formula; method; result
+1.5%-strained Al(1 ML)/Re(0001) surface with adsorbed oxygen; PET-MAD (a learned potential); "adsorption energy of oxygen at a coverage of 1/4 ML -5.53 eV; differential adsorption energy of oxygen on going from 1/4 to 1/2 monolayer -5.25 eV; adsorption energy E_ads of the O added between 1/2 and 1 ML -6.20 eV; perpendicular O vibrational frequency at 1/4 ML 359 cm-1"
Si(110)/SiO2 interface (model C) with an atom of bismuth migrating along Si³⁺–O–Si⁴⁺ (bridge 5, bridging angle 132°); HSE; "site energy difference (final site minus initial site) 0.0741 eV; migration barrier 0.676 eV"
O-decorated (10-11) grain boundary of Ru (interstitial site no. 1); r²SCAN; "grain boundary segregation energy per defect -1.28 eV; E_GB -0.986 J/m^2; excess volume 0.598 Å; RA 0.8275 fΩ m²"
oxygen on a monolayer of W on Os on Pd(111) at +4% strain; PET-MAD (a learned potential); "adsorption energy of oxygen at a coverage of 1/4 ML -5.77 eV; differential adsorption energy of oxygen on going from 1/4 to 1/2 monolayer -5.63 eV; adsorption energy E_ads of the O added between 1/2 and 1 ML -5.24 eV; perpendicular O vibrational frequency at 1/4 ML 524 cm-1"
a Σ5(310) grain boundary in W with Cl in hole 1 and S for its roomy atom, in a 2-fold cell; LDA (SIESTA, unrelaxed, minimal basis); RA 0.6186 fΩ m²
O adsorbed on monolayer Pt on Ir(111) after exposure to 30 L of O2 at 200 K; kinetic Monte Carlo on the mean of r2SCAN and BEEF-vdW; oxygen surface coverage 0.00 ML
Si0.5Ge0.5/amorphous Ti0.33(Si,Ge)0.67 interface (sample 4) with As in place of Si at site 1 of layer 4 (neighboring atoms: 1 Ge and 3 Si); r2SCAN (VASP, relaxed); "segregation energy with respect to a bulk site -0.242 eV; ΔSBH for electrons -0.562 eV; extra volume due to the impurity atom 3.40 Å³"
C-doped a-Ti0.50Si0.50/Si contact (wide-cell sample 5, dopant on Si site 1 in plane 4, with 4 Si neighbors); HSE06 + SOC; "segregation energy with respect to a bulk site -0.328 eV; ΔSBH for electrons 0.0159 eV"
Si hopping along C(for Si³⁺)-O-Si⁴⁺ at a Si(001)/SiO2 interface, model B (across 1: Si-O-Si 123°); PET-MAD (a learned potential); "site energy difference (final site minus initial site) 1.88 eV; migration barrier 2.96 eV"
B atom moving along the Si(II)–O–Ge linkage, with Ge in place of Si(IV), in model B of the interface between Si(001) and SiO2 strained by -1.2% (across 28, 158° Si–O–Si angle); HSE06 (VASP, on relaxed structures, arrangements: 3); "formation energy with the atom's chemical potential taken in crystalline Si 2.79 eV; site energy difference (final site minus initial site) -1.17 eV"
Sb for Si in plane 3 (site 4, with 4 Si as neighbours) at a contact of amorphous Ti0.62Si0.38 on Si, sample 2; a tunnelling model on r2SCAN (VASP, relaxed); log10 of the specific contact resistance in Ω cm² -9.30
B migration along O-Si⁴⁺-O in a-SiO2 (model B, around site 1, Si-O-Si angles 117° and 130°); HSE; "formation energy with the atom's chemical potential taken in crystalline Si 3.02 eV; site energy difference (final site minus initial site) -0.161 eV; migration barrier 1.99 eV"
the insertion of CHCl into H3Si-SiF3; OrbMol (a learned potential, on PBE0 structures); "insertion activation energy ΔE‡ -21.56 kJ/mol; product energy relative to separated reactants -404.79 kJ/mol; singlet–triplet separation of the inserting reagent 23.38 kJ/mol"
In for Si in the film (site 1, with 3 Ti and 3 Si as neighbours) at a contact of amorphous Ti0.50Si0.50 on Si, wide sample 5; HSE06 (VASP, unrelaxed); "segregation energy with respect to a bulk site -0.964 eV; ΔSBH for electrons 0.0418 eV"
Ga substituting for Ge in the amorphous Ti0.50(Si,Ge)0.50 contact film on Si0.5Ge0.5 (site 15 with 5 Ti, 2 Ge and 2 Si neighbors, wide sample 4); a tunnelling model on r2SCAN (VASP, relaxed); log10 of the specific contact resistance in Ω cm² -9.03
Σ17(410) boundary in copper missing its loosely packed atom; PET-MAD (a learned potential); "grain boundary segregation energy per defect 0.0959 eV; excess volume 0.757 Å"